Calculated properties

formula & case & method & remark & out-of-plane electric field in the film (negative if it opposes the polarization) [MV/cm] \\
\hline
orthorhombic (Pca2_1) Hf0.5Zr0.5O2(001) ferroelectric capacitor with Ta-terminated TaN(111) electrodes at zero bias & 8 cation planes thick, ordered alloy, rock-salt TaN strained to fit the film, abrupt single-domain model, polarization counted from cubic fluorite, with 1/2 O removed and 1/2 F added for each outermost cation at its top interface, polarized away from the top interface & TASK on r2SCAN+rVV10 geometries & not checked against measurements & 3.5 \\
ferroelectric o-phase (Pca21) Hf0.5Zr0.5O2 (111) layer between two grounded Ru (0001) contacts & 6 cation planes thick, ordered alloy, hcp Ru strained to fit the film, abrupt single-domain model, polarization counted from cubic fluorite, with Mg in place of all the outermost cations and 1 O removed for each outermost cation at its top interface, polarized away from the top interface & LDA on r2SCAN+rVV10 geometries & not checked against measurements & -5.9 \\
ferroelectric o-phase (Pca21) ZrO2 (001) layer between two grounded W (110) contacts & 8 cation planes thick, bcc W strained to fit the film, abrupt single-domain model, polarization counted from cubic fluorite, with 1/2 N added for each outermost cation at its top interface, polarized away from the top interface & RPBE on r2SCAN+rVV10 geometries & not checked against measurements & 2.3 \\
zero-bias junction of w-ZnO(0001) with N-terminated VN(111) on both sides & monodomain ferroelectric 8 cation layers thick, rocksalt-structured VN strained to be commensurate with it, sharp interfaces & RPBE on r2SCAN+rVV10 geometries & not checked against measurements; an electrode reconstructed; a band edge is near the Fermi level in r2SCAN+rVV10, so carriers may spill into the film & -3.9 \\
ferroelectric o-phase (Pca21) Hf0.5Zr0.5O2 (001) layer between two grounded Hf (0001) contacts & d = 8 cation planes, ordered cation sublattice, hcp Hf strained to be commensurate with the film, one domain, abrupt junctions, P referred to the cubic fluorite parent phase & RPBE on r2SCAN+rVV10 geometries & not checked against measurements; the electrode is strained by up to 5.1% & 3.1 \\
a shorted capacitor of wurtzite Zn0.67Mg0.33O (0001) between Re(0001) electrodes & 8 cation planes thick, ordered alloy with zigzag chains of the rarer cation, hcp Re strained to fit the film, single domain & LDA on r2SCAN+rVV10 geometries & not checked against measurements; an interface reacted; a band edge is near the Fermi level in r2SCAN+rVV10, so carriers may spill into the film & 4.2 \\
a shorted capacitor of wurtzite Al0.75Y0.25N (0001) between Ta-ended TaC(111) electrodes & 8 cation planes thick, ordered alloy with zigzag chains of the rarer cation, rock-salt TaC strained to fit the film, abrupt single-domain model & r2SCAN+rVV10 & not checked against measurements; the electrode is strained by up to 6.2% & 1.6 \\
a shorted capacitor of polar (Pca21) Hf0.5Zr0.5O2 (111) between Pt(111) electrodes & 6 cation planes thick, ordered alloy, fcc Pt strained to fit the film, abrupt single-domain model, polarization counted from cubic fluorite, with Y in place of all the outermost cations and 1/2 O removed for each outermost cation at its top interface, polarized away from the top interface & LDA on r2SCAN+rVV10 geometries & not checked against measurements & -6.0 \\
a shorted capacitor of wurtzite Zn0.67Mg0.33O (0001) between N-ended WN(0001) electrodes & 8 cation planes thick, ordered alloy with zigzag chains of the rarer cation, NiAs-type WN strained to fit the film, abrupt single-domain model & RPBE on r2SCAN+rVV10 geometries & not checked against measurements; an electrode reconstructed; carriers spilled into the film in r2SCAN+rVV10, so barriers and fields reflect a pinned band edge, not the interface & -2.7 \\
Pt(001)/PbTiO3(001)/SrRuO3(001) capacitor, listed top to bottom, with SrO-ended SrRuO3 and tetragonal P4mm PbTiO3, in short circuit & N = 17 cation planes, TiO2 termination, cubic-perovskite SrRuO3 and fcc Pt strained into registry with the film, abrupt monodomain model, P down obtained spontaneously from P up & TASK on r2SCAN+rVV10 geometries & not checked against measurements; carriers spilled into the film in r2SCAN+rVV10, so barriers and fields reflect a pinned band edge, not the interface & -3.9 \\
Pt(111)/w-Al0.67Sc0.33N(0001)/Pt(111) capacitor in short circuit & 8 cation planes, zigzag-chain alloy, strained fcc platinum electrodes, atomically sharp interfaces, single domain, Ti interlayer substituting the first metal plane of the top electrode, polarization pointing away from the top electrode & RPBE on r2SCAN+rVV10 geometries & not checked against measurements; an electrode reconstructed & 8.9 \\
a shorted capacitor of polar (Pca21) HfO2 (001) between W(110) electrodes & 8 cation planes thick, bcc W strained to fit the film, abrupt single-domain model, polarization counted from cubic fluorite, with 1/2 N added for each outermost cation at its top interface, polarized away from the top interface & TASK on r2SCAN+rVV10 geometries & not checked against measurements & 2.2 \\